Calculated properties

We ran DFT-LDA on Ge3Si3C2 (R3m, #160) and found that its N(E) within ~0.4 eV of EF is 0.169 states/eV per atom.

We ran AM05 on Hf4Ti3IrSi8 (Pm, #6) and found that its N(E) within ~0.4 eV of EF is 0.458 states/eV per atom.

When HfTi2NiSi4 (Pm) is calculated with MS2, the N(E) within ~0.4 eV of EF is 0.540 states/eV per atom.

When a neutral missing S atom (site 2 of 4) in NbW3S8 (Pmm2, #25) (24-atom supercell) is calculated with r2SCAN meta-GGA, the N(E) within ~0.4 eV of EF is 0.169 states/eV per atom.